Computed values

single interstitial Rh atom in a-Zr$_2$Al$_2$O$_7$, charge state q = 0, lowest-energy site per supercell, averaged over supercells; r2SCAN (remark: a learned potential made the glass); Bader charge of Rh 0.22 e; net spin moment 1 μB
molybdenum phosphide (MoP) [P-6m2], Rh diffusing by the vacancy mechanism, substitutional on the P site, paired with V_P; r2SCAN; Bader charge of Rh (in the lowest state) -0.41 e; magnetic moment of Rh (in the lowest state) 0 μB; relaxation volume (in the lowest state) -3.0 Å³; shortest Rh-P distance (in the lowest state) 2.34 Å; shortest Rh-Mo distance (in the lowest state) 2.51 Å